- In-Zn-O in the amorphous phase (In:Zn at. ratio 1:2), O atom (bonded to 1 In and 3 Zn; 3.15 Å from the defect) at interstitial H (charge -1; as H on metal; nearest metals Zn at 1.6 Å, In at 1.9 Å, Zn at 2.7 Å, Zn at 2.8 Å and Zn at 2.8 Å): r2SCAN (remark: such values missed their lab check; a learned potential made the glass; the structure isn't a minimum in HSE06; usually not the lowest form at this charge) ¹⁷O C_Q 3.29 MHz, asymmetry parameter η of the electric field gradient tensor 0.39
- isolated neutral Si–Sn atom pair, energies in the center-of-mass system, classical scattering by the repulsive branch of the lowest state identified: scalar-relativistic r²SCAN (remark: not checked against measurements; the basis may hold a barely bound electron too tightly) momentum transfer cross-section σ_mt at a collision energy of 3000 eV 0.584 Å²
- Pca2_1 HfO2 (011) slab in vacuum (8 cation layers), polar c axis, 3 O replaced with F (2 F per O) on each face of a 37 Å² surface cell: r²SCAN+rVV10 (remark: not checked against measurements) bond length averaged over cation layer 7 counting inward from the face toward which the polarization points 2.131 angstrom, bond length averaged over cation layer 8 counting inward from the face toward which the polarization points 2.050 angstrom
- gaseous CHCl3⁺, doublet, cation of: trichloromethane: ωB97X-D3(BJ) Hirshfeld charge on C 0.07 e, Hirshfeld charge on H 0.12 e, algebraically smallest Hirshfeld charge of an individual chlorine atom 0.15 e, most positive Cl net atomic charge by Hirshfeld partitioning 0.33 e, Hirshfeld spin population ρ_spin(C) 0.02, Hirshfeld spin population ρ_spin(H) 0.00